DFT results

O vacancy close to the o-Hf<sub>0.5</sub>Zr<sub>0.5</sub>O<sub>2</sub>(100)/a-SiO<sub>2</sub> heterointerface, 5.0 Å into the amorphous SiO2 from interface 1, total charge 0, reaction: Si-Si + a free H atom → Si• + H-Si, or a bridge of H
functional: r²SCAN
remark: one path at one site in one model; may include a change elsewhere in the stack; the start is hardly a minimum; not checked against measurements
forward energy barrier: 0.00 eV
reaction energy: -1.53 eV

near-interface oxygen vacancy in a-HfO<sub>2</sub>/a-SiO<sub>2</sub>, 5.4 Å into the amorphous SiO2 from interface 1, total charge +1, reaction: Si-H-Si → Si-Si + H on a nearby anion
functional: r²SCAN
remark: one path at one site in one model; not checked against measurements
forward energy barrier: 2.09 eV
back-reaction barrier, E<sub>b</sub>,rev: 2.18 eV
reaction energy: -0.09 eV

near-interface oxygen vacancy in a-HfO<sub>2</sub>/a-InGa<sub>3</sub>Zn<sub>2</sub>O<sub>8</sub>, 0.7 Å into the amorphous InGa3Zn2O8 from interface 1, total charge 0, reaction: the O vacancy + H2 → 2 H on its cations
functional: r²SCAN
remark: one path at one site in one model; an end point may not be fully relaxed; more than one step, with one saddle converged; not checked against measurements
forward energy barrier: 1.41 eV

O-vacancy defect near the SiO<sub>2</sub>/Si(001) interface, structure 2, 1.4 Å into the Si from interface 1, total charge +1, reaction: Si-H-Si → Si-Si + H on a nearby anion
functional: HISS
remark: one path at one site in one model; not checked against measurements
forward energy barrier: 1.89 eV
back-reaction barrier, E<sub>b</sub>,rev: 1.31 eV
reaction energy: 0.58 eV

near-interface oxygen vacancy in a-SiO<sub>2</sub>/a-InGaZnO<sub>4</sub>, 1.3 Å into the amorphous InGaZnO4 from interface 1, total charge 0, reaction: the O vacancy + H2 → 2 H on its cations
functional: RPBE
remark: one path at one site in one model; not checked against measurements
forward energy barrier: 0.60 eV
back-reaction barrier, E<sub>b</sub>,rev: 0.51 eV
reaction energy: 0.09 eV

regular Si-O bond near the interface of HfO2/SiO2 on Si(001), 1.7 Å into the amorphous SiO2 from interface 1, the upper (001) face of Si against SiO2, total charge 0, reaction: among the atoms of Si-O + H2, a step that breaks Hf-H and H-H and forms O-H and Si-H
functional: HISS
remark: one path at one site in one model; a more direct path may be much lower; not checked against measurements
forward energy barrier: 3.10 eV
back-reaction barrier, E<sub>b</sub>,rev: 1.08 eV

N vacancy near the interface of Si<sub>3</sub>N<sub>4</sub> on the polar faces of GaN, 1.2 Å into the amorphous Si3N4 from interface 1, the Ga face, (0001), of GaN against Si3N4, total charge +2, reaction: H in the N vacancy → the vacancy + H on a nearby anion
functional: r²SCAN
remark: one path at one site in one model; a higher saddle may be missing; more than one step, with one saddle converged; not checked against measurements
forward energy barrier: 2.50 eV

C dangling bond back-bonded to three Si atoms near the interface of SiO<sub>2</sub> on the polar (0001) and (000-1) faces of 4H-SiC, 0.8 Å into the 4H-SiC from interface 2, the C face, (000-1), of 4H-SiC against SiO2, total charge 0, reaction: C• + H2 → C-H + H
functional: r²SCAN
remark: one path at one site in one model; the same calculation in HSE06 missed its lab check
forward energy barrier: 0.16 eV

near-interface oxygen vacancy in a-Al<sub>2</sub>O<sub>3</sub>/a-InGaZnO<sub>4</sub>, 1.5 Å into the amorphous InGaZnO4 from interface 1, total charge +1, reaction: H in the O vacancy → the vacancy + H on a nearby anion
functional: r²SCAN
remark: one path at one site in one model; not checked against measurements
forward energy barrier: 1.41 eV
back-reaction barrier, E<sub>b</sub>,rev: 1.03 eV
reaction energy: 0.38 eV

near-interface oxygen vacancy in a-HfO<sub>2</sub>/a-InGaZnO<sub>4</sub>, 1.1 Å into the amorphous HfO2 from interface 1, total charge +2, reaction: H in the O vacancy + H on a nearby anion → the vacancy + H2
functional: r²SCAN
remark: one path at one site in one model; not checked against measurements
forward energy barrier: 0.58 eV
back-reaction barrier, E<sub>b</sub>,rev: 0.07 eV
reaction energy: 0.51 eV

silicon dangling bond with two N neighbors and one O neighbor, near the interface between Si(001) and Si<sub>2</sub>N<sub>2</sub>O, 3.5 Å into the amorphous Si2N2O from interface 1, total charge 0, reaction: Si• + H2 → Si-H + H
functional: RPBE
remark: one path at one site in one model; not checked against measurements
forward energy barrier: 0.31 eV
back-reaction barrier, E<sub>b</sub>,rev: 0.01 eV
reaction energy: 0.30 eV

a Si dangling bond (backed by two Ge and one Si) near the interface of HfO2/SiO2 on Si0.75Ge0.25(001) strained to Si, 0.6 Å into the Si0.75Ge0.25 from interface 4, the lower (001) face of Si0.75Ge0.25 against SiO2, total charge 0, reaction: Si• + NH3 → Si-NH2 + H
functional: r²SCAN
remark: one path at one site in one model; the bonds that change differ from those named; the released atom ends up bonded, not free; not checked against measurements
forward energy barrier: 1.25 eV
back-reaction barrier, E<sub>b</sub>,rev: 0.44 eV
reaction energy: 0.80 eV

vacant O site near the interface of SiO<sub>2</sub> on the (001) surface of Si<sub>0.75</sub>Ge<sub>0.25</sub> strained to Si, 5.7 Å into the amorphous SiO2 from interface 1, total charge 0, reaction: Si-Si + H2O → Si-OH + H-Si
functional: r2SCAN+rVV10
remark: one path at one site in one model; not checked against measurements
forward energy barrier: 1.41 eV
back-reaction barrier, E<sub>b</sub>,rev: 3.11 eV
reaction energy: -1.70 eV

threefold-coordinated Si atom with one dangling bond and three Si neighbours, near the interface between Al<sub>2</sub>O<sub>3</sub> and Si(001), 0.9 Å into the Si from interface 1, the upper (001) face of Si against Al2O3, total charge 0, reaction: Si-H + H′2 → Si-H′ + HH′
functional: HSE
remark: one path at one site in one model; more than one step, with one saddle converged; this method missed its lab check
forward energy barrier: 1.65 eV
back-reaction barrier, E<sub>b</sub>,rev: 1.65 eV

normal Ga-O bond near the interface of a-HfO<sub>2</sub> on a-InGaZn<sub>4</sub>O<sub>7</sub>, 2.1 Å into the amorphous InGaZn4O7 from interface 1, total charge 0, reaction: Ga-O + H2 → Ga-H + H-O
functional: HSE
remark: one path at one site in one model; not checked against measurements
forward energy barrier: 0.28 eV

O vacancy near the amorphous Al<sub>2</sub>O<sub>3</sub>/β-Ga<sub>2</sub>O<sub>3</sub>(-201) interface, 1.4 Å into the amorphous Al2O3 from interface 1, total charge +1, reaction: H in the O vacancy → the vacancy + H on a nearby anion
functional: HSE
remark: one path at one site in one model; not checked against measurements
forward energy barrier: 2.84 eV